| compound | space group | functional | shear modulus [GPa] | Young's modulus (Y) [GPa] |
|---|---|---|---|---|
| Li5NbO5 | C2/m | r2SCAN | 72 | 176 |
| MgZr4N6 | C2/m | r2SCAN | 115 | 286 |
| MAX-phase Ti2GaN | - | PBEsol | 119 | 289 |
| ordered Hf0.5Ti0.5N | P63/mmc | r2SCAN | 186 | 457 |
| Cu2CdO4 | I41/a | r2SCAN+U | 56 | 149 |
| MnCmO3 | Pnma | r2SCAN | 66 | 173 |
| Fe7TaO12 | C2/m | r2SCAN | 49 | 133 |
| AlH2SI3 | P21 | r2SCAN+rVV10 | 5 | 12 |
| InSnS2 | R-3m | PBEsol | 20 | 55 |
| K3CuO3 | P-1 | r2SCAN+U | 17 | 45 |
| ordered TaGe0.25Si1.75 | P3212 | r2SCAN | 153 | 363 |
| ScIr3B | Pm-3m | r2SCAN | 131 | 337 |